We ran r²SCAN on MgNb2O12Pb4Ti (Pmm2) and found that its electron density of states mass is 1.4 m_e, its effective density of conduction states at 300 K is 4.4e+19 per cm³, its distance to the next conduction band is 0.12 eV, its hole mass is 0.60 m_e, its hole density of states mass is 0.65 m_e and its effective density of valence states at 300 K is 1.3e+19 per cm³.

When HgNiPuO6 (C2/c) is calculated with r2SCAN+U, the electron density of states mass is 9.6 m_e, the effective density of conduction states at 300 K is 7.4e+20 per cm³, the distance to the next conduction band of its spin is 0.00 eV, the hole mass is 4.5 m_e, the hole density of states mass is 6.9 m_e and the effective density of valence states at 300 K is 4.5e+20 per cm³.